* aqueous cleavage of the Zn-O bond of Zn(OH)(H2O)2-OGa(OH)2(H2O) (a cluster model of an oxide of In, Ga, Zn or Sn, such as IGZO or ITO) by acid hydrolysis with H3O⁺, hydrolytic pathway, 1 M etchant, 3 added explicit waters: ωB97M-V/C-PCM//B3LYP-D4 (remark: this method missed its lab check; the metal has fewer neighbors than in many solids, so may react far more easily than its film; the metal may hold too few waters; ωB97M-V's barriers on metals are below measured ones; forms with a further bridge, which can be much lower, were left out) Δ‡G at 25 °C (greatest increase from the reactants or any preceding local minimum) 23.7 kJ/mol, log₁₀(k_TST/s⁻¹) per bond (25 °C, [etchant] = 1 M) 8.6
* the aqueous cleavage of the Si-N bond of Si(CH2SiH3)(OH)2-NHSiH3 (a cluster model of SiCN) by acid hydrolysis with H3O⁺, 3 further explicit waters, etchant at 1 mol/L, associative path: PBE0-D3(BJ)/SMD//B3LYP-D4 (remark: this method missed its lab check; ωB97M-V's Si-N barriers are far below those from measured etch rates) Δ‡G at 25 °C (greatest increase from the reactants or any preceding local minimum) 42.9 kJ/mol, log₁₀(k_TST/s⁻¹) per bond (25 °C, [etchant] = 1 M) 5.3
* Si–O bond cleavage in Si(OH)₂F-OSi(OH)₃ (a cluster model of SiO₂) by HCl in aqueous solution, 1 M pre-complexed etchant, +3 explicit H2O, associative route, alternative to the lowest route found: r2SCAN-D4/SMD//B3LYP-D4 (remark: this method missed its lab check) Δ‡G at 25 °C (greatest increase from the reactants or any preceding local minimum) 93.9 kJ/mol
* wet-etch step in which aqueous HF₂⁻ breaks the Ge-Si bond of the SiGe cluster model Ge(SiH₃)(OH)₂-SiH₃, 2 extra explicit H2O, [etchant] = 1 M, associative alternative to the lowest pathway found: LC-ωPBE-D3(BJ)/SMD//B3LYP-D4 (remark: this method missed its lab check; ωB97M-V's barriers for Ge and SiGe are far above those from measured etch rates) Δ‡G at 25 °C (greatest increase from the reactants or any preceding local minimum) 147.0 kJ/mol
* aqueous cleavage of the Si-O bond of SiH-O at a corner of the cage Si4O6, whose other corners bear H (a cluster model of hydrogen silsesquioxane) by water (helped by H3PO4), 3 additional explicit water molecules, 1 M etchant, associative mechanism: ωB97M-V/SMD//B3LYP-D4 (remark: this method missed its lab check; a lower path may exist) Δ‡G at 25 °C (greatest increase from the reactants or any preceding local minimum) 55.3 kJ/mol, log₁₀(k_TST/s⁻¹) per bond (25 °C, [etchant] = 1 M) 3.1, log k2 (Eyring, per bond, k2 in M⁻¹ s⁻¹, 25 °C, infinite dilution) 3.1
* wet-etch step in which aqueous H₂PO₄⁻ breaks the In-O bond of the In₂O₃ cluster model In(OH)₂(H₂O)-OIn(OH)₂(H₂O), extra explicit waters: 3, etchant: 1 M, path: new group binds to the metal first: r2SCAN-D4/SMD//B3LYP-D4 (remark: this method missed its lab check; the metal has fewer neighbors than in many solids, so may react far more easily than its film; the metal may hold too few waters; ωB97M-V's barriers on metals are below measured ones; forms with a further bridge, which can be much lower, were left out) Δ‡G at 25 °C (greatest increase from the reactants or any preceding local minimum) 45.9 kJ/mol, log₁₀(k_TST/s⁻¹) per bond (25 °C, [etchant] = 1 M) 4.7
* aqueous oxidation of the Si-H bond of Si(SiH3)(CH3)(OH)-H (a cluster model of silicon with carbon) by peracetic acid, 3 additional explicit water molecules, 1 M etchant, stepwise oxidation: PBE0-D3(BJ)/SMD//B3LYP-D4 (remark: this method missed its lab check; a lower path may exist) Δ‡G at 25 °C (greatest increase from the reactants or any preceding local minimum) 103.5 kJ/mol, log₁₀(k_TST/s⁻¹) per bond (25 °C, [etchant] = 1 M) -5.3
* the aqueous cleavage of the Si-O bond of Si(OH)3-OZr(OH)3 (a cluster model of a silicate of Zr) by H3PO4, 3 further explicit waters, etchant at 1 mol/L, associative path: r2SCAN-D4/SMD//B3LYP-D4 (remark: this method missed its lab check; the metal has fewer neighbors than in many solids, so may react far more easily than its film; the metal may hold too few waters; forms with a further bridge, which can be much lower, were left out) Δ‡G at 25 °C (greatest increase from the reactants or any preceding local minimum) 70.2 kJ/mol, log₁₀(k_TST/s⁻¹) per bond (25 °C, [etchant] = 1 M) 0.5
* aqueous-phase Si–O bond scission in the SiO₂ cluster model Si(OH)₃-OSi(OH)₃ by HF in the presence of acetic acid, 1 M pre-complexed etchant, +3 explicit H2O, associative route, alternative to the lowest route found: PBE0-D3(BJ)/SMD//B3LYP-D4 (remark: this method missed its lab check) Δ‡G at 25 °C (greatest increase from the reactants or any preceding local minimum) 48.6 kJ/mol
* aqueous Si–N hydrolysis of the Si(NH₂)₂F-N(SiH₃)₂ cluster model of SiN_x with water as the attacking species, alt. to lowest path found, associative mechanism, pure H₂O, 3 additional explicit H₂O: LC-ωPBE-D3(BJ)/SMD//B3LYP-D4 (remark: this method missed its lab check; ωB97M-V's Si-N barriers are far below those from measured etch rates) Δ‡G at 25 °C (greatest increase from the reactants or any preceding local minimum) 70.5 kJ/mol
* aqueous cleavage of the Si-O bond of Si-OH at a corner of the cube Si8O12, whose other corners bear H (a cluster model of SiO2) by HF with H3O⁺, 1 M pre-complexed etchant, +3 explicit H2O, associative route, alternative to the lowest route found: ωB97M-V/C-PCM//B3LYP-D4 (remark: this method missed its lab check) Δ‡G at 25 °C (greatest increase from the reactants or any preceding local minimum) 93.5 kJ/mol
* H₃PO₄-assisted Si(NHSiH₃)₂(OH)-NHSiH₃ + H2O reaction (aqueous Si–N cleavage, silicon nitride cluster model), 3 additional explicit water molecules, 1 M etchant, associative mechanism: ωB97M-V/SMD//B3LYP-D4 (remark: this method missed its lab check; ωB97M-V's Si-N barriers are far below those from measured etch rates) Δ‡G at 25 °C (greatest increase from the reactants or any preceding local minimum) 54.1 kJ/mol, log₁₀(k_TST/s⁻¹) per bond (25 °C, [etchant] = 1 M) 3.3, log k2 (Eyring, per bond, k2 in M⁻¹ s⁻¹, 25 °C, infinite dilution) 3.3
* the aqueous cleavage of the Si-F bond of Si(OH)3-F by water (helped by NH3), 3 further explicit waters, etchant at 1 mol/L, associative path: PBE0-D3(BJ)/SMD//B3LYP-D4 (remark: this method missed its lab check) Δ‡G at 25 °C (greatest increase from the reactants or any preceding local minimum) 38.3 kJ/mol, log₁₀(k_TST/s⁻¹) per bond (25 °C, [etchant] = 1 M) 6.1
* silicon–fluorine bond cleavage in Si(OH)₃-F by H₃PO₄ under aqueous conditions, 3 extra explicit H2O, [etchant] = 1 M, associative alternative to the lowest pathway found: PBE0-D3(BJ)/SMD//B3LYP-D4 (remark: this method missed its lab check) Δ‡G at 25 °C (greatest increase from the reactants or any preceding local minimum) 71.5 kJ/mol
* Si(GeH₃)(SiH₃)₂-H + H2O (aqueous Si-H cleavage, SiGe cluster model), associative route in pure H₂O, 3 explicit waters in addition to the reactants: PBE0-D3(BJ)/SMD//B3LYP-D4 (remark: this method missed its lab check) Δ‡G at 25 °C (greatest increase from the reactants or any preceding local minimum) 127.8 kJ/mol, per-bond log10 TST rate (rate in s⁻¹) in water alone at T = 25 °C -9.6
* aqueous cleavage of the B-N bond of B(OH)2-NHBH2 (a cluster model of boron nitride) by HF with H3O⁺, 1 M pre-complexed etchant, +3 explicit H2O, associative route, alternative to the lowest route found: LC-ωPBE-D3(BJ)/SMD//B3LYP-D4 (remark: this method missed its lab check) Δ‡G at 25 °C (greatest increase from the reactants or any preceding local minimum) 67.8 kJ/mol
* Si-H bond breaking by aqueous OH⁻ etchant on silicon (SiH(SiH₃)₂-H cluster model), 3 additional explicit water molecules, 1 M etchant, associative mechanism: PBE0-D3(BJ)/SMD//B3LYP-D4 (remark: this method missed its lab check) Δ‡G at 25 °C (greatest increase from the reactants or any preceding local minimum) 66.0 kJ/mol, log₁₀(k_TST/s⁻¹) per bond (25 °C, [etchant] = 1 M) 1.2
* the aqueous cleavage of the Si-N bond of Si(NH2)(OH)2-NH2 (a cluster model of silicon nitride) by H3PO4, 3 further explicit waters, etchant at 1 mol/L, an alternative to the lowest path found, associative path: ωB97M-V/SMD//B3LYP-D4 (remark: this method missed its lab check; ωB97M-V's Si-N barriers are far below those from measured etch rates) Δ‡G at 25 °C (greatest increase from the reactants or any preceding local minimum) 34.5 kJ/mol
* aqueous-phase reaction of H₂F₃⁻ with SiH₂(SiH₃)-SiH₃ (Si cluster model) that breaks the Si-Si bond, 3 additional explicit water molecules, 1 M etchant, associative mechanism: r2SCAN-D4/SMD//B3LYP-D4 (remark: this method missed its lab check) Δ‡G at 25 °C (greatest increase from the reactants or any preceding local minimum) 97.1 kJ/mol, log₁₀(k_TST/s⁻¹) per bond (25 °C, [etchant] = 1 M) -4.2
* In–N bond scission in In(OH)F(H₂O)-NHIn(OH)₂(H₂O), a molecular model of InN, via acidic hydrolysis with H₃O⁺ in water, hydrolytic pathway, 1 M etchant, 3 added explicit waters: ωB97M-V/C-PCM//B3LYP-D4 (remark: this method missed its lab check; the metal has fewer neighbors than in many solids, so may react far more easily than its film; the metal may hold too few waters; ωB97M-V's barriers on metals are below measured ones; forms with a further bridge, which can be much lower, were left out) Δ‡G at 25 °C (greatest increase from the reactants or any preceding local minimum) 81.0 kJ/mol, log₁₀(k_TST/s⁻¹) per bond (25 °C, [etchant] = 1 M) -1.4
* the aqueous cleavage of the Si-O bond of Si(OH)2F-OSiH3 (a cluster model of SiO2) by water (helped by acetic acid), 3 further explicit waters, etchant at 1 mol/L, associative path: ωB97M-V/SMD//B3LYP-D4 (remark: this method missed its lab check) Δ‡G at 25 °C (greatest increase from the reactants or any preceding local minimum) 52.9 kJ/mol, log₁₀(k_TST/s⁻¹) per bond (25 °C, [etchant] = 1 M) 3.5, log k2 (Eyring, per bond, k2 in M⁻¹ s⁻¹, 25 °C, infinite dilution) 3.5
* aqueous cleavage of the Si-O bond of Si(OSi(OH)3)2F-OSi(OH)3 (a cluster model of SiO2) by HF, 3 additional explicit water molecules, 1 M etchant, associative mechanism: LC-ωPBE-D3(BJ)/SMD//B3LYP-D4 (remark: this method missed its lab check) Δ‡G at 25 °C (greatest increase from the reactants or any preceding local minimum) 55.3 kJ/mol, log₁₀(k_TST/s⁻¹) per bond (25 °C, [etchant] = 1 M) 3.1
* aqueous reaction HfF₃-OSi(OH)₃ + HF (Hf–O cleavage, Hf silicate cluster model), extra explicit waters: 3, etchant: 1 M, path: new group binds to the metal first: ωB97M-V/SMD//B3LYP-D4 (remark: this method missed its lab check; the metal has fewer neighbors than in many solids, so may react far more easily than its film; the metal may hold too few waters; ωB97M-V's barriers on metals are below measured ones; forms with a further bridge, which can be much lower, were left out) Δ‡G at 25 °C (greatest increase from the reactants or any preceding local minimum) 36.3 kJ/mol, log₁₀(k_TST/s⁻¹) per bond (25 °C, [etchant] = 1 M) 6.4
* H₃PO₄-assisted Si(NHSiH₃)(NH₂)₂-NH₂ + H2O reaction (aqueous Si–N cleavage, silicon nitride cluster model), 3 additional explicit water molecules, 1 M etchant, associative mechanism: r2SCAN-D4/SMD//B3LYP-D4 (remark: this method missed its lab check; ωB97M-V's Si-N barriers are far below those from measured etch rates) Δ‡G at 25 °C (greatest increase from the reactants or any preceding local minimum) 28.8 kJ/mol, log₁₀(k_TST/s⁻¹) per bond (25 °C, [etchant] = 1 M) 7.8